Simulation summary

Q: What does PBEsol give for Al₃AgNa₂O₆ in C2/m, No. 12 (C2/m order with 67% unlike pairs)?
A: The a-axis length is 4.995 Å, the unit-cell parameter b is 8.651 Å, the c lattice constant is 5.738 Å, the ρ is 4.632 g/cm^3 and the mean nearest-neighbour (NN) spacing is 2.053 Å.

Q: What does PBEsol give for ZnCaO₂ in P3m1, No. 156 (+2% biaxial strain in the (0001) plane)?
A: The a-axis length is 3.290 Å, the c lattice constant is 15.10 Å, the ρ is 4.839 g/cm^3, the mean nearest-neighbour (NN) spacing is 2.258 Å, the distance from oxygen to the closest atom in its first coordination shell is 2.215 Å and the longest O–X distance (X = first-shell neighbor) is 2.360 Å.